Simulation summary

(100)-oriented orthorhombic TiPdSi₂ surface (Pmn2₁), 7.8 Å thick film
functional: PBE
workfunction: 4.3 eV

(001)-oriented rocksalt lead selenide surface, 18.3 Å thick film
functional: HSE03
calculated direct band gap: 1.022 eV
experimental value: bulk PbSe (rocksalt, Fm-3m): smallest direct gap = 0.29 eV (300 K)